Within rev-vdW-DF2, Al1 Cu1 N2 Ti4 (P6̄m2) (remark: doubtful: it includes the strain energy of another functional's geometry) is found to have a formation energy of -1.17 eV per atom. Ca2 Mg1 Y1 (P4mm) was studied in r2SCAN, where its formation energy equals 0.00 eV per atom. As8 Ga9 N1 (P31m) was studied in r²SCAN+rVV10, where its formation energy equals -0.38 eV per atom. Bi1 Lu2 O6 P1 (R3m) was studied in PBEsol, where its formation energy equals -2.47 eV per atom. Within r²SCAN+D3(BJ)-ATM, F5 Na1 O1 Rb2 Zr1 (I4mm) is found to have a formation energy of -3.40 eV per atom. Within HSE06, TiSiC2 (Pmc21) (remark: doubtful: it includes the strain energy of another functional's geometry) is found to have a formation energy of -0.22 eV per atom. Within vdW-DF2, Co6 Hf1 Nb1 Sc4 (I4/mmm) (remark: doubtful: it includes the strain energy of another functional's geometry) is found to have a formation energy of -0.41 eV per atom. AgAuGa2Te4 (P1) was studied in HSE06 (remark: doubtful: it relaxed to a cell whose proportions differ from the given one's by over 8%), where its formation energy equals -0.25 eV per atom. Ba1 Cu4 P2 (R3̄m) was studied in r²SCAN+SOC, where its formation energy equals -0.45 eV per atom. Within PBEsol, Cd1 Mg1 O3 Zn1 (P3m1) is found to have a formation energy of -1.67 eV per atom. Within r2SCAN, Al6 Pd1 Sc2 (P3̄m1) is found to have a formation energy of -0.53 eV per atom. Within BEEF-vdW, Pt3 Sc4 (R3̄m) (remark: doubtful: it includes the strain energy of another functional's geometry) is found to have a formation energy of -1.05 eV per atom. Within TM, Br2 Cl4 Hf1 Rb2 (I4/m) is found to have a formation energy of -2.05 eV per atom. Au10 Ge1 Sn1 (P1̄) was studied in PET-OMAD-S (machine-learned potential), where its formation energy equals 0.00 eV per atom. Cl4 La4 Se1 Te3 (Fmm2) was studied in r²SCAN+D3(BJ), where its formation energy equals -2.27 eV per atom. Cu3 Ni2 Pt2 Ru1 (Fmmm) was studied in HSE06, where its formation energy equals 0.08 eV per atom. Within r²SCAN+SOC, Mg1 Pd2 (Fd3̄m) is found to have a formation energy of -0.40 eV per atom. Pb3 Si3 Sn2 (Amm2) was studied in LDA, where its formation energy equals 0.27 eV per atom. Cs1 I5 S1 Ta1 Tl1 (Imm2) was studied in rMS-RPBEl (remark: doubtful: it relaxed to a cell whose proportions differ from the given one's by over 8%), where its formation energy equals -0.79 eV per atom. B4 Ga1 Mo1 (P6/mmm) was studied in r2SCAN, where its formation energy equals 0.05 eV per atom. Within PBEsol, Co3 Cu1 Ta2 (R3̄m) is found to have a formation energy of -0.15 eV per atom. Bi2 Sn2 Ti1 Zr1 (P4mm) was studied in PBEsol, where its formation energy equals -0.32 eV per atom. Within SOGGA, PbGeSi (C2/m) (remark: doubtful: it includes the strain energy of another functional's geometry) is found to have a formation energy of 0.27 eV per atom. B2 La1 Rh1 Ru2 (Cmmm) was studied in PBEsol, where its formation energy equals -0.54 eV per atom. Within HSE06, Ca1 Cu1 Ru1 Si2 (I4̄m2) is found to have a formation energy of -0.52 eV per atom. Within r²SCAN+rVV10, Mg4 N2 Se1 (Cmcm) (remark: doubtful: it includes the strain energy of another functional's geometry) is found to have a formation energy of -0.97 eV per atom. GaB2Sb3 (P3m1) was studied in PET-OMAD-S (machine-learned potential), where its formation energy equals 0.33 eV per atom. Ga1 N1 Y3 (Pm3̄m) was studied in SevenNet-0 (machine-learned potential), where its formation energy equals -1.05 eV per atom. TlPbI₃ (thallium lead triiodide) (I4/mcm) was studied in r2SCAN, where its formation energy equals -0.84 eV per atom. Within HSE06, GaAl3Sb3As (R3m) (remark: doubtful: it includes the strain energy of another functional's geometry) is found to have a formation energy of -0.33 eV per atom. Within PET-OMat-S (machine-learned potential), La4Pt2Si5Ge (Fmm2) is found to have a formation energy of -0.97 eV per atom. Bi1 O11 Sb1 Ti4 (Cm) was studied in HSE06, where its formation energy equals -2.60 eV per atom.